CCSD(T)//ωB97X-D3(BJ) gives gaseous CF3Br (name: bromotrifluoromethane) (remark: not checked against measurements) an EA (adiabatic) of 0.77 eV and a first VDE of the corresponding monoanion of 2.96 eV.
B2GP-PLYP-D3(BJ)//ωB97X-D3(BJ) gives gaseous SnMe3(OH) (name: hydroxotrimethyltin) (remark: not checked against measurements; the ion is at best metastable) an EA (adiabatic) of -0.40 eV and a first VDE of the corresponding monoanion of 1.00 eV.
CCSD(T)//ωB97X-D3(BJ) predicts that gaseous SiMe2F (name: fluorodimethylsilicon) has an EA (adiabatic) of 1.18 eV.
B2GP-PLYP-D3(BJ)//ωB97X-D3(BJ) gives gaseous Rh(cod) (name: (1,5-cyclooctadiene)rhodium) (remark: not checked against measurements; a ground state's spin is unsure) an EA (adiabatic) of 0.30 eV and a first VDE of the corresponding monoanion of 0.58 eV.
CCSD(T)//ωB97X-D3(BJ) gives gaseous SiFClBrI (name: bromochlorofluoroiodosilane) (remark: not checked against measurements) an EA (adiabatic) of 1.17 eV and a first VDE of the corresponding monoanion of 2.66 eV.
ωB97M-V//ωB97X-D3(BJ) gives gaseous Ru(EtCp) (name: (ethylcyclopentadienyl)ruthenium) (remark: not checked against measurements; a ground state's spin is unsure) an EA (adiabatic) of 0.38 eV and a first VDE of the corresponding monoanion of 0.35 eV.
r2SCAN-D4//ωB97X-D3(BJ) predicts that gaseous ZnEt(OEt) (name: ethoxo(ethyl)zinc) (remark: not checked against measurements; the ion is at best metastable) has an EA (adiabatic) of 0.00 eV and a first VDE of the corresponding monoanion of 0.88 eV.
PBE0-D3(BJ)//ωB97X-D3(BJ) predicts that gaseous HfCp2 (name: bis(cyclopentadienyl)hafnium) (remark: not checked against measurements; a ground state's spin is unsure; more diffuse functions might bind the anion more) has an EA (adiabatic) of 0.30 eV.
PBE0-D3(BJ)//ωB97X-D3(BJ) predicts that gaseous ZnEt2(NCMe) (name: (acetonitrile)diethylzinc) (remark: not checked against measurements; the ion is at best metastable; a dipole-bound anion wouldn't show in this basis) has an EA (adiabatic) of 0.05 eV.
CCSD(T)//ωB97X-D3(BJ) predicts that gaseous GeH3F (name: fluorogermane) (remark: not checked against measurements; the ion is at best metastable) has an EA (adiabatic) of -0.52 eV and a first VDE of the corresponding monoanion of 1.38 eV.
r2SCAN-D4//ωB97X-D3(BJ) gives gaseous SbFCl (name: chlorofluoroantimony) (remark: not checked against measurements; a ground state's spin is unsure) an EA (adiabatic) of 1.51 eV and a first VDE of the corresponding monoanion of 1.61 eV.
PBE0-D3(BJ)//ωB97X-D3(BJ) predicts that gaseous SiH3I (name: iodosilane) (remark: not checked against measurements) has an EA (adiabatic) of 0.44 eV and a first VDE of the corresponding monoanion of 2.03 eV.
r2SCAN-D4//ωB97X-D3(BJ) predicts that gaseous ZrCp(NH2) (name: amido(cyclopentadienyl)zirconium) (remark: not checked against measurements; a ground state's spin is unsure) has an EA (adiabatic) of 0.35 eV and a first VDE of the corresponding monoanion of 0.35 eV.
ωB97M-V//ωB97X-D3(BJ) gives gaseous SiCl2(acac) (name: (acetylacetonato)dichlorosilicon) (remark: not checked against measurements) an adiabatic electron affinity (AEA) for forming the rearranged anion of 1.17 eV.
ωB97M-V//ωB97X-D3(BJ) gives gaseous InMe(NC4H8) (name: methyl(pyrrolidino)indium) (remark: not checked against measurements) an EA (adiabatic) of 1.65 eV.
B2GP-PLYP-D3(BJ)//ωB97X-D3(BJ) gives gaseous ZnS (name: zinc monosulfide) an EA (adiabatic) of 2.28 eV.
r2SCAN-D4//ωB97X-D3(BJ) gives gaseous MoCl2(PMe3) (name: dichloro(trimethylphosphine)molybdenum) (remark: not checked against measurements; a ground state's spin is unsure) an EA (adiabatic) of 0.90 eV and a first VDE of the corresponding monoanion of 1.56 eV.
ωB97M-V//ωB97X-D3(BJ) gives gaseous CFBrCF (remark: not checked against measurements) an EA (adiabatic) of 2.63 eV.
B2GP-PLYP-D3(BJ)//ωB97X-D3(BJ) predicts that gaseous Al(NEtMe)3 (name: tris(ethylmethylamido)aluminium) (remark: not checked against measurements; the ion is at best metastable) has an EA (adiabatic) of -0.26 eV and a first VDE of the corresponding monoanion of 0.86 eV.
ωB97M-V//ωB97X-D3(BJ) predicts that gaseous 1,3,5-C6H3F3 (name: 1,3,5-trifluorobenzene) (remark: the ion is at best metastable) has an EA (adiabatic) of -0.59 eV.
r2SCAN-D4//ωB97X-D3(BJ) gives gaseous Mo(NtBu)Cl2 (name: (tert-butylimido)dichloromolybdenum) (remark: not checked against measurements; a ground state's spin is unsure) an EA (adiabatic) of 1.36 eV and a first VDE of the corresponding monoanion of 1.38 eV.
ωB97M-V//ωB97X-D3(BJ) predicts that gaseous Co(SiH3)(CO) (name: carbonyl(silyl)cobalt) (remark: not checked against measurements; unsure, as CCSD(T) disagrees; spin-contaminated) has an EA (adiabatic) of 1.38 eV.
B2GP-PLYP-D3(BJ)//ωB97X-D3(BJ) predicts that gaseous GaH2(NiPr2) (name: (diisopropylamido)dihydridogallium) (remark: not checked against measurements; the ion is at best metastable) has an EA (adiabatic) of -0.11 eV and a first VDE of the corresponding monoanion of 0.63 eV.
ωB97M-V//ωB97X-D3(BJ) gives gaseous SiCl3Br (name: bromotrichlorosilane) (remark: not checked against measurements) an EA (adiabatic) of 0.88 eV and a first VDE of the corresponding monoanion of 2.83 eV.